Ba₂BiMnS₅ (Cmc2₁, orthorhombic) by r²SCAN+rVV10 shifted to the HSE06 gap -> computed optical absorption onset relative to Eg 0.18 eV, direct absorption edge (α = 10 μm⁻¹) 0.89 eV, optical absorption coefficient for vertical transitions at a wavelength of 589 nm 11 per μm, η_max of an ideal 0.5 μm thick solar cell (direct transitions only) 17.6 %
PbRhTeO₆ (P3̄1c, trigonal) by r2SCAN -> atomic volume 14 Å³/atom
RbRh(PO₄)₂ (C2/m, monoclinic) by r2SCAN -> electron mass parallel to the a-axis 1.6 mₑ, electron effective mass me* along the b direction 3.6 mₑ
Ca3Rh2(SeO3)6 (R-3c) by r²SCAN + spin-orbit coupling -> VB spin splitting 0.00 meV, linear spin-splitting coefficient for holes 0.00 eV Å, conduction band spin-splitting energy 0.00 meV, conduction-band spin-splitting constant α 0.00 eV Å
La₂AlCrS₆ (P2₁/c, monoclinic) by r2SCAN -> dE_g/dP 26.3 meV/GPa, computed slope of Eg versus the natural logarithm of volume -2.25 eV, computed direct band gap deformation potential ∂Eg,dir/∂ln V -2.25 eV, volume scaling exponent of the magnetic moment 0.33, bulk modulus 85.5 GPa
C₁₄H₁₄Zr (Cc, monoclinic) by r²SCAN+rVV10 -> mean Zr Bader volume 12.8 Å3, mean C Bader volume 11.5 Å3, mean H Bader volume 6.5 Å3
Ti₂Pd₃Au₂ (C2/m, monoclinic) by r2SCAN -> N(EF) including spin-orbit coupling 0.63 per eV per atom
Na₂Mn₂RhO₆ (C2/m, monoclinic) by r²SCAN+U -> minimum Mn–O interatomic distance 1.92 Å, minimum Rh–O interatomic distance 2.04 Å, minimum Na–O interatomic distance 2.35 Å
Sc₄Ni₂RuIn (R3̄m, rhombohedral) by r2SCAN -> worst-axis resistivity scaling figure of merit ρ0 × λ 18.9 ×10⁻¹⁶ Ω m², current spin polarisation P -3 %
V₄CuGaC₂ (P6̄m2, hexagonal) by r2SCAN -> spectral position of the reflectivity minimum 610 nm, R at the reflectance dip 49 %
Y₃CoSi₂ (Pnma, orthorhombic) by r2SCAN -> elastic tensor component C11 152 GPa, elastic tensor component C12 55.1 GPa, elastic tensor component C13 51.1 GPa, elastic tensor component C22 138 GPa, elastic tensor component C23 55.5 GPa, elastic tensor component C33 100 GPa
BaAu₄In₃ (P4/mmm, tetragonal) by r2SCAN -> DOS at EF 0.36 per eV per atom